Simulation summary

1. Al2Ga2BP5 in R3m, R3m order with 0% unlike pairs: DFT-PBEsol relative energy vs. the R3m ordering with 43% heteroatomic pairs 0.195 meV/atom